compound & space group & system & theory & remark & result \\
\hline
wurtzite AlN & P63mc & interstitial H & HSE06 & the host's gap may be too narrow & (+1/-1) level relative to the valence band maximum 3.22 eV; (+1/-1) level's depth below the conduction band minimum 2.37 eV \\
a-In–Ga–Zn–O with cation ratio In:Ga:Zn = 4:1:1 & - & In atom (bonded to 6 O; 3.83 Å from the defect) at an O vacancy holding one H (charge +1; as H on metal; the missing O was bonded to 2 In, 1 Ga and 1 Zn; nearest metals In at 2.1 Å, Ga at 2.1 Å, In at 2.2 Å, Zn at 2.4 Å and Zn at 3.4 Å) & LAK on r2SCAN geometries & such values missed their lab check, which had only other elements; a learned potential made the glass; the sign means little, as η is near 1 & C_Q(¹¹⁵In) 211 MHz \\
gas-phase reaction IrF6 + H2 → IrHF5 + HF & - & - & ωB97M(2)//PBE0-D3(BJ) & not checked against measurements & reaction enthalpy at 298 K -18.4 kJ mol⁻¹ \\
Ba-alloyed SrTiO$_{3}$ perovskite with 1 Ba on the Sr sublattice per 4 formula units & - & (110) film biaxially strained by +2%, Pm structure & HSE06 on r2SCAN+rVV10 geometries & not checked against measurements; for one orientation of the dopants & calculated electronic band gap 3.64 eV \\
Al$_{3}$Sc & Pm$\bar{3}$m & V_Al–I complex, iodine with 4 Sc and 8 Al in its coordination shell & r²SCAN & not checked against measurements; the small cell strains the interstitial, raising its energy & binding energy E$_{b}$ between the vacancy and the I interstitial (zero-point vibrations omitted, positive if binding is favourable) 3.99 eV; ZPE-corrected binding energy of interstitial iodine to the vacancy (positive for attraction) 3.99 eV \\
Ti(OMe)4 adsorbed on Si(100)-(2×1), with one H on each dimer atom & - & molecularly adsorbed at 0.85 per nm² & rev-vdW-DF2//r2SCAN+rVV10 & not checked against measurements; counts from the monomer, though the vapour can be largely dimers & ΔE$_{ads}$ (negative means binding) -0.48 eV \\
thermal ALD of Ru on Ru(0001) from Ru(acac)2(CO)2, then SiH4 & - & doses: 10 Pa for 2 s then 100 Pa for 10 s, with 5 s purges, acac: acetylacetonate & a mean-field microkinetic model on rev-vdW-DF2 (worse than guessing on published processes) & this model missed its lab check; the model has no sink for the precursor's carbon, so any that stays limits growth; no growth of Ru, with solid SiC favoured; that may be false, as this functional puts deposition too far uphill & net number of Ru atoms deposited per unit area per cycle at 200 °C 0.00 atoms/nm²; net number of Ru atoms deposited per unit area per cycle at 300 °C 0.00 atoms/nm²; net number of Ru atoms deposited per unit area per cycle at 400 °C 0.00 atoms/nm² \\
fluorinated β-Ga2O3(010), with 11.6 F per nm² & - & reaction Ga* + 3 F* + 3 HBr(g) → Ga vacancy + GaBr3(g) + 3 HF(g) at a top Ga atom (originally bonded to 3 F and 2 O), 1.37 nm² cell & r2SCAN+rVV10 & this method missed its lab check on which materials etch; the surface is metastable, as it has a lower form & ΔE$_{rxn}$ per atom removed (overall reaction) 3.41 eV \\